{"compound": "NaCa3Bi2H", "space_group": "Immm", "method": "PET-OMAD-S (machine-learned potential)", "E_form [eV/atom]": -0.79}
{"compound": "La2Pt3InGa4", "space_group": "P-4m2", "system": "neutral In-on-La antisite, 30-atom cell, from the pure elements", "method": "MACE-MPA-0 (machine-learned potential)", "E_f [eV]": 3.04}